At the r²SCAN+rVV10 with HSE06 band edges level, Fdd2 Sr3P4(010) on Pnma GeSe(100) shows a valence band discontinuity ΔE_v (positive if higher in the film) of -0.253 eV and a conduction band discontinuity ΔE_c (positive if higher in the film) of -0.0842 eV.
According to r²SCAN+rVV10 with HSE06 band edges, P-31m CaSb2O6(10-11) on R-3m KTbS2(0001) (remark: 4f levels left out) has a valence band discontinuity ΔE_v (positive if higher in the film) of -4.05 eV and a conduction band discontinuity ΔE_c (positive if higher in the film) of -2.39 eV.
According to r²SCAN+rVV10 with HSE06 band edges, Cu2O (110) covered by CuGaTe2 (110) has a valence band discontinuity ΔE_v (positive if higher in the film) of 0.660 eV and a conduction band discontinuity ΔE_c (positive if higher in the film) of -0.0923 eV.
According to r²SCAN+rVV10 with HSE06 band edges, CuScO2 (10-10) covered by RuAs2 (001) has a valence band discontinuity ΔE_v (positive if higher in the film) of 1.05 eV and a conduction band discontinuity ΔE_c (positive if higher in the film) of -1.60 eV.
At the r²SCAN+rVV10 with HSE06 band edges level, Cu3TaSe4 (100) covered by MnSe (100) shows a valence band discontinuity ΔE_v (positive if higher in the film) of 0.979 eV and a conduction band discontinuity ΔE_c (positive if higher in the film) of 0.782 eV.
According to r²SCAN+rVV10 with HSE06 band edges, HfSe2 (0001) covered by Bi2Te2Se (0001) has a valence band discontinuity ΔE_v (positive if higher in the film) of 0.387 eV and a conduction band discontinuity ΔE_c (positive if higher in the film) of -0.315 eV.
According to r²SCAN+rVV10 with HSE06 band edges, TaRuSb (110) covered by La2Hf2O7 (110) has a valence band discontinuity ΔE_v (positive if higher in the film) of -3.37 eV and a conduction band discontinuity ΔE_c (positive if higher in the film) of 1.29 eV.
According to r²SCAN+rVV10 with HSE06 band edges, Hf2N2S (01-11) covered by ScAlO3 (001) has a valence band discontinuity ΔE_v (positive if higher in the film) of -2.51 eV and a conduction band discontinuity ΔE_c (positive if higher in the film) of 2.28 eV.